Computed values

With HSE06 ΔSCF on r²SCAN+rVV10 geometries, we obtain for a surface Y atom (bonded to 5 O, and to F of the adsorbate; 0.9 Å below the adsorbate-free surface's top heavy atom; one of 2 alike) beside reacted MoF6 (split into F5Mo (on O and Y) and F (on Y)) on clean bixbyite Y₂O₃(111) surface (at a coverage of 0.52/nm²) (remark: its lab check passed, but had no case like this; other products may be lower; less sure for a transition metal in a compound) a ΔBE(Y 3d5/2) vs. the substrate peak of 0.38 eV.